First-principles data

compound & space group & system & functional & remark & result \\
\hline
wurtzite AlN & - & pair made of Hf on the Al site and Be on the Al site (HfAl–BeAl), lowest formation energy configuration for each q & DFT-HSE06 & not checked against measurements & variation in defect formation energy with Fermi level at the top of the valence band, charge state -1, isotropic volume change of -1.5% 95 meV; variation in defect formation energy with Fermi level at the top of the valence band, charge state -1, isotropic volume change of +1.5% -97 meV; change in defect formation energy at -2% biaxial strain in the (001) plane for charge state -1, with the Fermi level at the VBM 438 meV; change in defect formation energy at +2% biaxial strain in the (001) plane for charge state -1, with the Fermi level at the VBM -526 meV; formation enthalpy change of the defect in charge state -1 with uniaxial loading along [100] to -1% strain, preferred orientation, Fermi energy at the valence-band edge 79 meV; formation enthalpy change of the defect in charge state -1 with uniaxial loading along [100] to +1% strain, preferred orientation, Fermi energy at the valence-band edge -101 meV \\
ZnTe & F-43m & Cu on Zn's site, in its lowest form at each charge & DFT-HSE06 & not checked against measurements & variation in defect formation energy with Fermi level at the top of the valence band, charge state -1, isotropic volume change of -1.5% -37 meV; variation in defect formation energy with Fermi level at the top of the valence band, charge state -1, isotropic volume change of +1.5% 34 meV; change in defect formation energy at -2% biaxial strain in the (001) plane, most favorable orientation, charge state -1, Fermi level at the VBM -107 meV; change in defect formation energy at +2% biaxial strain in the (001) plane, most favorable orientation, charge state -1, Fermi level at the VBM -57 meV; formation enthalpy change of the defect in charge state -1 with uniaxial loading along [110] to -1% strain, preferred orientation, Fermi energy at the valence-band edge -59 meV; formation enthalpy change of the defect in charge state -1 with uniaxial loading along [110] to +1% strain, preferred orientation, Fermi energy at the valence-band edge -14 meV \\
4H-SiC & - & pair made of antisite Si on the C sublattice and As on the Si site (SiC–AsSi), lowest formation energy configuration for each q & DFT-HSE06 & not checked against measurements & variation in defect formation energy with Fermi level at the top of the valence band, charge state -1, isotropic volume change of -1.5% 446 meV; variation in defect formation energy with Fermi level at the top of the valence band, charge state -1, isotropic volume change of +1.5% -438 meV; change in defect formation energy at -2% biaxial strain in the (001) plane for charge state -1, with the Fermi level at the VBM 810 meV; change in defect formation energy at +2% biaxial strain in the (001) plane for charge state -1, with the Fermi level at the VBM -1032 meV; formation enthalpy change of the defect in charge state -1 with uniaxial loading along [100] to -1% strain, preferred orientation, Fermi energy at the valence-band edge 68 meV; formation enthalpy change of the defect in charge state -1 with uniaxial loading along [100] to +1% strain, preferred orientation, Fermi energy at the valence-band edge -307 meV \\
monoclinic HfO2 & P21/c & F on O's site next to Sc on Hf's site, in its lowest form at each charge & DFT-HSE06 & the supercell may bias an open shell's anisotropy; not checked against measurements & variation in defect formation energy with Fermi level at the top of the valence band, charge state -1, isotropic volume change of -1.5% 58 meV; variation in defect formation energy with Fermi level at the top of the valence band, charge state -1, isotropic volume change of +1.5% -36 meV; change in defect formation energy at -2% biaxial strain in the (001) plane for charge state -1, with the Fermi level at the VBM 97 meV; change in defect formation energy at +2% biaxial strain in the (001) plane for charge state -1, with the Fermi level at the VBM -101 meV; formation energy change ΔE_form at the VBM for defect charge -1 (uniaxial stress ∥ [100], -1% strain) 72 meV; formation energy change ΔE_form at the VBM for defect charge -1 (uniaxial stress ∥ [100], +1% strain) -70 meV \\
wurtzite ZnO & - & pair made of Sn on the Zn site and Ag on the Zn site (SnZn–AgZn), lowest formation energy configuration for each q & DFT-HSE06 & not checked against measurements & variation in defect formation energy with Fermi level at the top of the valence band, charge state +2, isotropic volume change of -1.5% 268 meV; variation in defect formation energy with Fermi level at the top of the valence band, charge state +2, isotropic volume change of +1.5% -266 meV; change in defect formation energy at -2% biaxial strain in the (001) plane for charge state +2, with the Fermi level at the VBM 507 meV; change in defect formation energy at +2% biaxial strain in the (001) plane for charge state +2, with the Fermi level at the VBM -518 meV; formation enthalpy change of the defect in charge state +2 with uniaxial loading along [100] to -1% strain, preferred orientation, Fermi energy at the valence-band edge 83 meV; formation enthalpy change of the defect in charge state +2 with uniaxial loading along [100] to +1% strain, preferred orientation, Fermi energy at the valence-band edge -77 meV \\
diamond-cubic Ge & Fd-3m & pair made of a substitutional Bi impurity and a substitutional Bi impurity (BiGe–BiGe), lowest formation energy configuration for each q & DFT-HSE06 & the pair may not be bound & variation in defect formation energy with Fermi level at the top of the valence band, charge state +2, isotropic volume change of -1.5% 238 meV; variation in defect formation energy with Fermi level at the top of the valence band, charge state +2, isotropic volume change of +1.5% -230 meV; change in defect formation energy at -2% biaxial strain in the (001) plane, most favorable orientation, charge state +2, Fermi level at the VBM 611 meV; change in defect formation energy at +2% biaxial strain in the (001) plane, most favorable orientation, charge state +2, Fermi level at the VBM -48 meV; formation enthalpy change of the defect in charge state +2 with uniaxial loading along [110] to -1% strain, preferred orientation, Fermi energy at the valence-band edge 229 meV; formation enthalpy change of the defect in charge state +2 with uniaxial loading along [110] to +1% strain, preferred orientation, Fermi energy at the valence-band edge -19 meV \\
wurtzite GaN & P6_3mc & pair made of a N-site vacancy and Ca on the Ga site (VN–CaGa), lowest formation energy configuration for each q & DFT-HSE06 & not checked against measurements & variation in defect formation energy with Fermi level at the top of the valence band, charge state +2, isotropic volume change of -1.5% 270 meV; variation in defect formation energy with Fermi level at the top of the valence band, charge state +2, isotropic volume change of +1.5% -276 meV; change in defect formation energy at -2% biaxial strain in the (001) plane for charge state +2, with the Fermi level at the VBM 704 meV; change in defect formation energy at +2% biaxial strain in the (001) plane for charge state +2, with the Fermi level at the VBM -538 meV; formation enthalpy change of the defect in charge state +2 with uniaxial loading along [100] to -1% strain, preferred orientation, Fermi energy at the valence-band edge 194 meV; formation enthalpy change of the defect in charge state +2 with uniaxial loading along [100] to +1% strain, preferred orientation, Fermi energy at the valence-band edge -73 meV \\
alpha-Al2O3 & - & pair made of La on the Al site and Ga on the Al site (LaAl–GaAl), lowest formation energy configuration for each q & DFT-HSE06 & the supercell may bias an open shell's anisotropy; not checked against measurements & variation in defect formation energy with Fermi level at the top of the valence band, charge state +1, isotropic volume change of -1.5% 522 meV; variation in defect formation energy with Fermi level at the top of the valence band, charge state +1, isotropic volume change of +1.5% -511 meV; change in defect formation energy at -2% biaxial strain in the (001) plane for charge state +1, with the Fermi level at the VBM 1401 meV; change in defect formation energy at +2% biaxial strain in the (001) plane for charge state +1, with the Fermi level at the VBM -1118 meV; formation enthalpy change of the defect in charge state +1 with uniaxial loading along [100] to -1% strain, preferred orientation, Fermi energy at the valence-band edge 210 meV; formation enthalpy change of the defect in charge state +1 with uniaxial loading along [100] to +1% strain, preferred orientation, Fermi energy at the valence-band edge -239 meV \\
anatase (TiO2) & - & pair made of Y on the Ti site and F on the O site (YTi–FO), lowest formation energy configuration for each q & DFT-HSE06 & not checked against measurements & ΔE_f (q = 0) at a hydrostatic volume change ΔV/V_0 = -1.5% 300 meV; ΔE_f (q = 0) at a hydrostatic volume change ΔV/V_0 = +1.5% -300 meV; formation enthalpy change of the defect in charge state 0 with -2% equibiaxial strain in the (001) plane 430 meV; formation enthalpy change of the defect in charge state 0 with +2% equibiaxial strain in the (001) plane -423 meV; change in defect formation energy at -1% strain under uniaxial stress along [100] for charge state 0, most favorable orientation 48 meV; change in defect formation energy at +1% strain under uniaxial stress along [100] for charge state 0, most favorable orientation -123 meV \\
cubic diamond (C) & - & pair made of a H interstitial and a substitutional Mg impurity (H_i–Mg_C), lowest formation energy configuration for each q & DFT-HSE06 & the spin is unsure & variation in defect formation energy with Fermi level at the top of the valence band, charge state +1, isotropic volume change of -1.5% 576 meV; variation in defect formation energy with Fermi level at the top of the valence band, charge state +1, isotropic volume change of +1.5% -566 meV; change in defect formation energy at +2% biaxial strain in the (001) plane, most favorable orientation, charge state +1, Fermi level at the VBM -1112 meV; formation enthalpy change of the defect in charge state +1 with uniaxial loading along [110] to -1% strain, preferred orientation, Fermi energy at the valence-band edge 338 meV; formation enthalpy change of the defect in charge state +1 with uniaxial loading along [110] to +1% strain, preferred orientation, Fermi energy at the valence-band edge -306 meV \\
rhombohedral LaAlO3 & - & pair made of a La-site vacancy and N on the O site (VLa–NO), lowest formation energy configuration for each q & DFT-HSE06 & rough, as the host's stress is far from linear; the supercell may bias an open shell's anisotropy; not checked against measurements & variation in defect formation energy with Fermi level at the top of the valence band, charge state +1, isotropic volume change of -1.5% 52 meV; variation in defect formation energy with Fermi level at the top of the valence band, charge state +1, isotropic volume change of +1.5% -65 meV; change in defect formation energy at +2% biaxial strain in the (001) plane for charge state +1, with the Fermi level at the VBM -64 meV; formation enthalpy change of the defect in charge state +1 with uniaxial loading along [100] to -1% strain, preferred orientation, Fermi energy at the valence-band edge 71 meV \\
ZrSiO4 & I41/amd & Y on Zr's site next to a vacancy of O, in its lowest form at each charge & DFT-HSE06 & not checked against measurements & variation in defect formation energy with Fermi level at the top of the valence band, charge state +1, isotropic volume change of -1.5% 158 meV; variation in defect formation energy with Fermi level at the top of the valence band, charge state +1, isotropic volume change of +1.5% -171 meV; change in defect formation energy at -2% biaxial strain in the (001) plane for charge state +1, with the Fermi level at the VBM 200 meV; change in defect formation energy at +2% biaxial strain in the (001) plane for charge state +1, with the Fermi level at the VBM -225 meV; formation enthalpy change of the defect in charge state +1 with uniaxial loading along [100] to -1% strain, preferred orientation, Fermi energy at the valence-band edge -3 meV; formation enthalpy change of the defect in charge state +1 with uniaxial loading along [100] to +1% strain, preferred orientation, Fermi energy at the valence-band edge -116 meV \\
ordered Hf0.5Zr0.5O2 & Pc & pair made of Y on the Zr site and Ta on the Hf site (YZr–TaHf), ordered alloy, lowest-energy configuration for each charge state & DFT-HSE06 & not checked against measurements & ΔE_f (q = 0) at a hydrostatic volume change ΔV/V_0 = -1.5% 61 meV; ΔE_f (q = 0) at a hydrostatic volume change ΔV/V_0 = +1.5% -64 meV; formation enthalpy change of the defect in charge state 0 with -2% equibiaxial strain in the (001) plane 96 meV; formation enthalpy change of the defect in charge state 0 with +2% equibiaxial strain in the (001) plane -126 meV; formation energy relative to the unstrained crystal at -1% strain under [100] uniaxial stress, defect charge 0 17 meV; formation energy relative to the unstrained crystal at +1% strain under [100] uniaxial stress, defect charge 0 -20 meV \\
zinc-blende CdTe & - & pair made of a H interstitial and Na on the Cd site (H_i–Na_Cd), lowest formation energy configuration for each q & DFT-HSE06 & not checked against measurements & ΔE_f (q = 0) at a hydrostatic volume change ΔV/V_0 = -1.5% 35 meV; ΔE_f (q = 0) at a hydrostatic volume change ΔV/V_0 = +1.5% -52 meV; E_f(ε) − E_f(0) for charge state q = 0, biaxial strain ε = -2% in the (001) plane, most favorable orientation 22 meV; E_f(ε) − E_f(0) for charge state q = 0, biaxial strain ε = +2% in the (001) plane, most favorable orientation -61 meV; change in defect formation energy at -1% strain under uniaxial stress along [110] for charge state 0, most favorable orientation -5 meV; change in defect formation energy at +1% strain under uniaxial stress along [110] for charge state 0, most favorable orientation -25 meV \\
α-quartz SiO2 & - & pair made of a Cu interstitial and S on the O site (Cu_i–S_O), lowest formation energy configuration for each q & DFT-HSE06 & not checked against measurements & variation in defect formation energy with Fermi level at the top of the valence band, charge state +1, isotropic volume change of -1.5% 91 meV; variation in defect formation energy with Fermi level at the top of the valence band, charge state +1, isotropic volume change of +1.5% -79 meV; change in defect formation energy at -2% biaxial strain in the (001) plane for charge state +1, with the Fermi level at the VBM 244 meV; change in defect formation energy at +2% biaxial strain in the (001) plane for charge state +1, with the Fermi level at the VBM -186 meV; formation enthalpy change of the defect in charge state +1 with uniaxial loading along [100] to -1% strain, preferred orientation, Fermi energy at the valence-band edge 51 meV; formation enthalpy change of the defect in charge state +1 with uniaxial loading along [100] to +1% strain, preferred orientation, Fermi energy at the valence-band edge -45 meV \\
zinc-blende BAs & - & Sb on the B site (SbB), lowest formation energy configuration for each q & DFT-HSE06 & not checked against measurements & variation in defect formation energy with Fermi level at the top of the valence band, charge state +1, isotropic volume change of -1.5% 347 meV; variation in defect formation energy with Fermi level at the top of the valence band, charge state +1, isotropic volume change of +1.5% -338 meV; change in defect formation energy at -2% biaxial strain in the (001) plane, most favorable orientation, charge state +1, Fermi level at the VBM 795 meV; change in defect formation energy at +2% biaxial strain in the (001) plane, most favorable orientation, charge state +1, Fermi level at the VBM -511 meV; formation enthalpy change of the defect in charge state +1 with uniaxial loading along [110] to -1% strain, preferred orientation, Fermi energy at the valence-band edge 225 meV; formation enthalpy change of the defect in charge state +1 with uniaxial loading along [110] to +1% strain, preferred orientation, Fermi energy at the valence-band edge -149 meV \\